First-principles data

r2SCAN ΔSCF predicts that a Ga–vacancy defect pair (Ga(As)–V(As)) in gallium arsenide (GaAs) (charge +1, atom: Ga with 3 Ga at 2.42 to 2.48 Å, part of the defect) (remark: such values missed their lab check, which had only other elements; one k-point can split like atoms by about 0.3 eV; less sure, as charge may have moved towards the hole) has a Ga 2p core-electron binding energy shift (ΔCEBE) relative to the pristine lattice of -0.40 eV and a ΔEB(Ga 2p) due to final-state effects (vs. the pristine host) of -0.20 eV.